Computed values

## hydroxylated monoclinic HfO$_2$ ($\bar{1}$11) facet with 2.3 terminal OH and 2.3 μ-OH groups per nm², Hf atom (in C6H15HfN2; bonded to 2 N and C, and to 2 O of the surface) of the adsorbed product of the step O-Hf(NEtMe)3* → O-Hf(NEtMe)(NMeCHMe)* + HNEtMe (earlier: Hf(NEtMe)4 binds at O-H and loses NEtMe as HNEtMe), θ = 0.76 nm⁻²
r2SCAN on r2SCAN+rVV10 geometries results
remark: the product may have lower forms
Bader charge of Hf (ground state): 2.27 e
Bader charge of Hf (with the core hole, counting its charge): 2.28 e
adsorbate's gain of Bader electrons with the core hole (which overstates the charge transfer): 0.42